DFT results

Calculations on Tl2CaO2 (#166) with a calculation of effective masses (r²SCAN on HSE06's structure, without spin-orbit coupling) yield an average effective mass of holes of 0.94 m_0, an electron density-of-states effective mass of 1.86 m_0, a minimum directional electron effective mass of 0.45 m_0, an electron effective mass in the heaviest direction of 1.50 m_0, a CB to CB+1 separation ΔE at the CBM k-point of 0.48 eV and a density of states effective mass of holes m_dh of 3.93 m_0.
Calculations on ScSeBr (#11) with a calculation of effective masses (r²SCAN on HSE06+D3's structure, without spin-orbit coupling) yield an average effective mass of holes of 1.14 m_0, an electron density-of-states effective mass of 4.05 m_0, a minimum directional electron effective mass of 1.00 m_0, an electron effective mass in the heaviest direction of 21.69 m_0, a CB to CB+1 separation ΔE at the CBM k-point of 0.14 eV and a density of states effective mass of holes m_dh of 2.39 m_0.
Calculations on CuI (copper(I) iodide) (#194) with r²SCAN, averaged at 300 K yield an average effective mass of holes of 2.13 m_0. When CuI (F-43m) is measured, the hole mass is 1.4 m_e (from emission band temperature shift, exciton-electron collision emission).
Calculations on perovskite dysprosium chromite with r²SCAN+U, averaged at 300 K yield an average effective mass of holes of 3.74 m_0.